Calculated properties

When a Ga atom (bonded to 4 O; 3.76 Å from the defect) at interstitial H (charge -1; as a hydroxyl; nearest metals Ga at 2.4 Å, Zn at 2.5 Å, Ga at 2.8 Å, In at 2.8 Å and Zn at 3.0 Å) in amorphous In-Ga-Zn-O (In:Ga:Zn = 1:4:1) is calculated with LAK on r²SCAN geometries (remark: such values missed their lab check; a learned potential made the glass; metals trap two of the electrons, and in HSE06 such forms are almost never as stable as charge +1), the C_Q(⁷¹Ga) is -17.0 MHz.
When a surface Si atom (bonded to 3 Si, and to C of the adsorbate; 1.1 Å below the adsorbate-free surface's top heavy atom; one of 2 alike) beside reacted InMe3 (split into CH3In (on Si) and 2 × CH3 (on Si)) on bare Si(111), with adatoms and rest atoms (2×2) (coverage 0.65 per nm²) is calculated with PBEsol ΔSCF on r²SCAN+rVV10 geometries (remark: its lab check passed, but had no case like this; the real surface's full reconstruction is left out; other products may be lower), the binding energy E_b of the silicon 2p3/2 level with respect to the vacuum level of the surface without adsorbates (calibrated to one measured line) is 104.27 eV and the ΔBE(Si 2p3/2) vs. the substrate peak is 0.05 eV.
When boron on the silicon site complexed with magnesium on the silicon site (BSi–MgSi) in beta-silicon nitride (charge -2, spin 1/2, about Cs symmetry, nucleus: Si with 4 N at 1.73 to 1.77 Å, 3.19 Å from the atom with the most spin, mean of 2 alike) is calculated with PBEsol on HSE06 geometries, the Voronoi atomic spin population ρ is 0.002 electrons.
When the elementary step SiCH3* + H* -> CH4* + Si* on the Si-terminated HfSi(210) surface (axes b < c < a) is calculated with optB88-vdW//rev-vdW-DF2 (remark: the same calculation in rev-vdW-DF2 missed its lab check; a lower path, on which other bonds change too, may exist), the E_act vs. separately adsorbed reactants is 1.97 eV.
When the recoil ejection of F from the surface of F-modified MgO(100) (O → 2 F, 0.7 per nm²), initially bare (primary knock-on atom F in the topmost position, 2 F–Mg bonds to the slab, directed along the normal toward vacuum, 1.41 nm² cell, 0 K) is calculated with r²SCAN molecular dynamics (remark: not checked against measurements; it probably comes clear as an ion, and the cost of making it neutral is counted; from the kinematics of one elastic head-on hit from behind, so not a sputtering threshold), the lowest helium ion kinetic energy that can impart the threshold recoil is 12.4 eV, the lowest neon ion kinetic energy that can impart the threshold recoil is 7.12 eV, the lowest argon ion kinetic energy that can impart the threshold recoil is 8.14 eV, the lowest krypton ion kinetic energy that can impart the threshold recoil is 11.8 eV, the lowest xenon ion kinetic energy that can impart the threshold recoil is 16.1 eV and the threshold incident electron energy E_th for knock-on ejection is 58.3 keV.
When a surface Si atom (bonded to Si and 2 Ge, and to C of the adsorbate; 0.4 Å below the adsorbate-free surface's top heavy atom) beside reacted AlMe2Cl (split into CH3AlCl (on Ge and Si) and CH3 (on Si)) on bare Si0.5Ge0.5(100), with buckled dimers (p(2×2)) (coverage 0.82 per nm²) is calculated with r²SCAN+rVV10 (remark: one random arrangement of the alloy; other products may be lower), the Si–Si bond length is 2.35 angstrom, the length of the shortest silicon–germanium bond is 2.41 angstrom, the longest Si–Ge bond is 2.46 angstrom and the surface–adsorbate Si–C bond length is 1.88 angstrom.
When the formation of SiF2(OH)(OCH3) and H2SO4 from SiF2(OH)(CH3) and S(O)2(OH)(OOH) in aqueous solution (1 M undissociated species in pure water, implicit solvent only) is calculated with r²SCAN-D4/SMD//B3LYP-D4 (remark: checked against only a few measurements), the G(products) − G(reactants) at 25 °C is -326.8 kJ mol⁻¹.
We ran HSE06 ΔSCF on r²SCAN geometries on oxygen on the carbon site complexed with scandium on the silicon site (OC–ScSi) in 4H-silicon carbide (4H polytype, charge -1, on the C site with 4 Si at 1.88 to 1.90 Å and the Si site with 4 C at 1.88 to 1.89 Å, atom: O with 2 Si at 1.67 to 1.68 Å and 1 Sc at 2.11 Å, part of the defect) (remark: such values missed their lab check) and found that its O 1s core-level binding energy shift relative to substitutional O on the C site in charge state +2 is -2.84 eV.
When Si-N bond cleavage in Si(OH)F2-NHSiH3 (silicon nitride cluster model) by HO2⁻ in water, O-O bond of HO2⁻ retained (3 additional explicit H₂O, etchant at 1 mol L⁻¹, associative reaction path) is calculated with ωB97M-V/SMD//B3LYP-D4 (remark: this method missed its lab check; a deeper minimum may come first, from which it would be higher; ωB97M-V's Si-N barriers are far below those from measured etch rates), the largest free energy barrier at 25 °C measured from the reactants or any preceding minimum is 46.0 kJ mol⁻¹ and the log10(k_Eyring/s⁻¹) per bond at 25 °C with 1 mol/L etchant is 4.7.
When interstitial fluorine just below the silicon-terminated (110) surface of Mo3Si (F adlayer at 10.3 at./nm² (7 at./cell), most weakly held atom buried at its energetically preferred site 2.15–4.3 Å down, rest of the layer still on the surface) is calculated with rev-vdW-DF2 (remark: this method missed its lab check on pure metals; reference state: metastable, as a structure with another adatom moved lies lower), the E − E(F on surface) is 4.59 eV.
We ran r²SCAN+rVV10 on pyridine adsorbed on InP(100)-(2×2), ending in P dimers with one H each (molecular adsorbate, areal density 0.72 nm⁻²) and found that its deformation energy of the surface is 0.14 eV, its distortion energy of the adsorbate, E_dist,ads is 0.01 eV, its interaction energy between the deformed adsorbate and the deformed surface is -0.87 eV and its E_ads,nl (nonlocal dispersion part of the adsorption energy) is -0.35 eV.
When monoclinic (P21/c) HfO2 with Y on 12.5% of the cation sites and compensating vacancies on 3.12% of the O sites (clamped to the polar phase's (001) plane at +2% biaxial strain, in its own lowest orientation, one quasi-random Hf28Y4O62 cell) is calculated with r²SCAN (remark: not checked against measurements), the smallest of the three pseudocubic lattice parameters is 5.167 angstrom, the intermediate edge length of the pseudocubic cell is 5.170 angstrom and the longest pseudocubic axis is 5.367 angstrom.
We ran LAK on r²SCAN geometries on an O atom (bonded to 2 Ga and 1 Zn at 1.81 to 1.96 Å) in amorphous Ga-Zn oxide (Ga:Zn = 5:1) (defect-free, quenched sample 6) (remark: such values missed their lab check; a learned potential made the glass) and found that its ¹⁷O C_Q is 4.94 MHz.
We ran HSE on monoclinic ZrO2 (P21/c) alloyed with Al and V at 3.12% and 3.12% of the metal sites, respectively (no applied stress, one SQS realization with cell contents Zr30AlVO64) (remark: not checked against measurements) and found that its average ion-clamped dielectric constant ε_∞ is 4.54.
When an O atom (bonded to 2 In and 1 Ga; to 3 In and 1 Ga without the defect; 2.87 Å from the defect) at an O vacancy with one H 4.6 Å away (charge +1; as H on metal; the missing O was bonded to 1 In and 3 Zn; the metals nearest to the vacant site are Zn at 1.9 Å, Zn at 2.3 Å, In at 2.6 Å, Zn at 2.9 Å and Ga at 3.2 Å) in InGaZnO4 quenched into the amorphous state at 270 K ps⁻¹ is calculated with HSE06 on r²SCAN geometries (remark: such values missed their lab check; a learned potential made the glass; includes a lasting rearrangement of the glass), the ¹⁷O C_Q is 5.79 MHz.
We ran PBEsol on HSE06 geometries on zirconium on the gallium site (ZrGa) in zinc-blende gallium phosphide [F-43m] (charge -1, spin 1, about Td symmetry, nucleus: Zr with 4 P at 2.51 to 2.52 Å, part of the defect and with the most spin) (remark: not checked against measurements; a mean over unlike nuclei or directions) and found that its ⁹¹Zr nuclear quadrupole coupling constant (NQCC) is 0.00 MHz.
We ran RPBE//rev-vdW-DF2 on F-precovered Rh(111) (9.9 F per nm²) with adsorbed CH3CHI (lateral cell area: 1.01 nm²) (remark: the same calculation in rev-vdW-DF2 missed its lab check on clean surfaces; an adsorbed state may be short-lived) and found that its formation energy (gas-phase references: CH4, HI, H2) is 1.94 eV.
When an In atom (bonded to 5 O; to 6 O without the defect; 1.93 Å from the defect) at an O vacancy with one H 2.6 Å away (charge -1; as H on metal; the missing O was bonded to 2 In and 1 Ga; the metals nearest to the vacant site are Ga at 1.6 Å, In at 1.9 Å, In at 2.0 Å, Ga at 3.6 Å and In at 3.7 Å) in amorphous InGaO_x (In/Ga = 1/1) is calculated with LAK on r²SCAN geometries (remark: such values missed their lab check, which had only other elements; a learned potential made the glass; metals trap two of the electrons, and in HSE06 such forms are almost never as stable as charge +1), the ¹¹⁵In nuclear quadrupole coupling constant (C_Q) is -115 MHz.
When interstitial N in alpha-Al2O3 [R-3c] (charge +3, no free-carrier scattering, averaged over directions) is calculated with r²SCAN + T-matrix and Boltzmann transport (remark: this method missed its lab check on dopants that give free carriers; the defect's scattering is probably a little low), the threshold defect concentration (10% decrease in lattice thermal conductivity κ_lat, 300 K) is 2.3e+19 per cm³ and the threshold defect concentration (50% decrease in lattice thermal conductivity κ_lat, 300 K) is 3.8e+20 per cm³.
When the band of the Al-Mo stretch of Mo bonded to four Al and four Cl (mixed with the motion of the slab's own bonds; Al-Cl stretch of Cl bonded to Al and Mo; one mode per cell) at the reacting site after the step MoCl5 → MoCl4* + Cl* on pristine Al(111) slab (A_cell = 1.1 nm²) is calculated with rev-vdW-DF2 (remark: the product may have lower forms), the average length of the stretching bonds is 2.587 angstrom.
We ran G0W0@ωB97X-D3(BJ)//ωB97X-D3(BJ) on gaseous Ti(NCO)(NMe2)3 (name: tris(dimethylamido)(isocyanato)titanium) (remark: not checked against measurements) and found that its binding energy of occupied level 7 counted down from the HOMO, degenerate levels counted once is 14.6 eV, its binding energy of occupied level 8 counted down from the HOMO, degenerate levels counted once is 14.8 eV, its binding energy of occupied level 9 counted down from the HOMO, degenerate levels counted once is 15.0 eV, its binding energy of occupied level 10 counted down from the HOMO, degenerate levels counted once is 15.4 eV, its binding energy of occupied level 11 counted down from the HOMO, degenerate levels counted once is 15.7 eV and its binding energy of occupied level 12 counted down from the HOMO, degenerate levels counted once is 16.1 eV.
We ran LAK on r²SCAN geometries on an O atom (bonded to 1 In, 1 Ga and 1 Zn; 2.84 Å from the defect) at interstitial H (charge -1; as a hydroxyl; nearest metals Zn at 2.4 Å, Ga at 2.4 Å, Zn at 2.4 Å, Zn at 2.7 Å and Ga at 3.1 Å) in amorphous In-Ga-Zn-O (In:Ga:Zn = 2:1:3) (remark: such values missed their lab check; a learned potential made the glass; it may ionize in a larger cell; metals trap two of the electrons, and in HSE06 such forms are almost never as stable as charge +1) and found that its ¹⁷O C_Q is 4.67 MHz.
When the reaction 5 MoOCl4(g) + 13/3 Si3H8(g) → Mo5Si3(s) + 5 SiCl4(g) + 5 SiO(g) + 52/3 H2(g) is calculated with CCSD(T) with measured sublimation enthalpies and rev-vdW-DF2's formation energy of the solid, the enthalpy of reaction at 298 K is -18.89 eV.
When hafnium on the yttrium site complexed with a hydrogen interstitial defect (Hf_Y–H_i) in C-type yttrium oxide (charge +1, spin 1/2, on the Y site with 6 O at a mean 2.28 Å, about C1 symmetry, nucleus: O with 4 Y at 2.24 to 2.33 Å and 1 H at 2.52 Å, 2.52 Å from the atom with the most spin) is calculated with HSE (remark: this charge is never the stable one), the ¹⁷O isotropic hyperfine coupling constant is -13.2 MHz, the A_dip(¹⁷O) (A∥ = A_iso + 2A_dip) is -8.76 MHz, the ¹⁷O quadrupole coupling constant is -1.07 MHz, the η_Q is 0.44, the Voronoi atomic spin population ρ is 0.049 electrons and the integrated s spin density inside the atomic PAW sphere is 0.002 electrons.